Ba15Cu32SnO32 (space group I-4m2) was studied in HSE06 hybrid DFT, where its net magnetic moment μ equals 0.0 Bohr magnetons per atom.
Sc4C3 (space group Pm-3m) was studied in r2SCAN+rVV10 (remark: the magnetic order is undecided), where its net magnetic moment μ equals 0.1 Bohr magnetons per atom.
Within HSE06 hybrid DFT, Br2 Cs2 K2 O1 (space group I4/mmm, no. 139) is found to have a computed bandgap energy of 2.5 eV.
Within r2SCAN meta-GGA, the (10-12) N2 Pt1 Ti3 surface (space group P6_3/mmc, no. 194) is found to have a work function of 3.4 eV.
Within r2SCAN meta-GGA, Ca1 Cu2 Si2 (space group I4/mmm, no. 139) is found to have a net magnetic moment μ of 0.0 Bohr magnetons per atom.
Within r2SCAN meta-GGA, the (001) Ag1 Ga16 O32 Sn7 surface (space group Cm, no. 8) is found to have an E_surf of 0.8 J/m^2.
Ti6Al2C (space group P-3m1) was studied in r2SCAN meta-GGA (remark: the magnetic order is undecided), where its maximum local moment m_max equals 0.24 μB, its volume magnetization μ0M equals 0.00 T, its absolute value of the spin polarization at EF equals 0.00 % and its lowest energy among non-FM spin configurations, referenced to FM equals -3 meV per magnetic atom.
Ba1 F5 Fe1 (space group P2_12_12_1, no. 19) was studied in r2SCAN+rVV10, where its net magnetic moment μ equals 0.0 Bohr magnetons per atom.
Within the study of adsorption in BEEF-vdW (on RPBE's structures), the (130) O1 Sc3 Zn1 surface (space group Cmcm, no. 63) (slab: large) is found to have a standard deviation of the hydrogen adsorption energy over the BEEF-vdW ensemble of 0.12 eV.
The (110) surface of ScHfRu2 (space group Fm-3m) was studied in r2SCAN+rVV10, where its work function equals 4.3 eV.
He_i in Al2 Ca1 Ni1 (space group Cmcm, no. 63) was studied in r2SCAN meta-GGA, where its M_tot(host cell + one He atom) − M_tot(host cell) equals 0.00 μB.
Within r2SCAN+rVV10, Br6 Ga2 Sn1 (space group R3, no. 146) is found to have a computed bandgap energy of 2.7 eV.
the (001) Ce1 In6 Pd2 Sn1 surface (space group I4/mmm, no. 139) was studied in RPBE, where its E_surf equals 0.6 J/m^2.
the (110) Co5 Sc4 Ti1 surface (space group P4/mmm, no. 123) was studied in r2SCAN+rVV10, where its E_surf equals 2.2 J/m^2.
Within GGA-PBEsol, the (10-13) Cu1 La1 Si1 surface (space group P6_3/mmc, no. 194) is found to have a work function of 2.9 eV.
Within r2SCAN+rVV10, La3 Si1 Sn1 (space group I4/mcm, no. 140) (remark: the magnetic order is undecided) is found to have a net magnetic moment μ of 0.1 Bohr magnetons per atom.
Within r2SCAN, against HSE06's band edges, Co on Al's site in alpha-Al2O3 (space group R-3c) is found to have a donor depth below Ec of 6.48 eV, an acceptor ionization energy ΔEA from the valence band edge of 3.99 eV, a min(ET − EV, EC − ET) for the deepest defect level of 3.99 eV, a defect-related photoluminescence (PL) peak energy of 5.60 eV and a classical energy barrier to non-radiative capture at the defect of 8.85 eV.
Within r2SCAN meta-GGA, Au1 In1 Se2 (space group I-42m, no. 121) (temperature: 300, doping: 20) is found to have a Nv*K* for electrons (n = 10²⁰ cm⁻³, T = 300 K) of 0.8, a best-to-worst-axis S²σ ratio at 300 K, at the electron concentration that maximises the best-axis S²σ of 1.1, a p-type Fermi surface complexity factor Nv*K* at 10²⁰ cm⁻³ and 300 K of 2.1 and a p-type power factor anisotropy at 300 K (best-axis peak over worst-axis value at the same doping) of 5.7.
Ag1 In3 La2 (space group P3m1, no. 156) was studied in r2SCAN meta-GGA, where its mean atomic volume equals 28 Å3/atom.
Co3Al2Si (space group P4/mmm) (compare: elements) was studied in RPBE, where its DFT-RPBE band gap energy Eg equals 0.00 eV.
Cu1 Ga5 Se8 (space group C2, no. 5) was studied in HSE06 hybrid DFT, where its computed direct gap Eg^dir equals 1.46 eV and its computed Eg (with SOC) equals 1.41 eV.
Within optB86b-vdW, Hg2 Te1 Tl2 (space group R-3m, no. 166) is found to have a net magnetic moment μ of 0.0 Bohr magnetons per atom.
Within r2SCAN+rVV10, Cd12Zn3SiSe16 (space group I-43m) is found to have a formation energy from the elements of -0.7 eV per atom.
ordered CdGe0.5Si0.5P2 (space group I-4, no. 82) was studied in G0W0@r2SCAN (with r2SCAN's spin-orbit coupling added), where its computed G0W0+SOC direct band gap equals 2.20 eV and its computed direct QP gap minus fundamental QP gap (G_0W_0, SOC included) equals 0.05 eV.